DFT results

* hexagonal ScCuSi (P63mc, hexagonal): r²SCAN ΔH_f -0.70 eV/atom
* LiUO2(AsO4)·4H2O (P4/n): r²SCAN+rVV10 hole effective density of states (Nv) at 300 K 1.6e+21 cm⁻³, VB1–VB2 splitting 0.00 eV
* tetragonal CaBi2O6 (P42/mnm, tetragonal): r²SCAN bulk elastic modulus 126 GPa
* tetragonal La2Ir4SnGe3 (P-4m2, tetragonal): r²SCAN electric field gradient V_zz at La 6.89 ×10²¹ V/m², η of the EFG at La 0.16, abs(C_Q) for La 34.3 MHz, maximum lanthanum nuclear quadrupole resonance (NQR) frequency 7.33 MHz, electric field gradient V_zz at Sn -12.3 ×10²¹ V/m², η of the EFG at Sn 0.00